Computed values

lanthanum yttrium gallium nitride (La2YGa3N6) (C2)
functional: DFT-r2SCAN
hole effective mass m_h* harmonically averaged over directions: 1.499 m_e
ΔE_mix vs. P3121 LaGaN2 and P3121 YGaN2: 3.772 meV per atom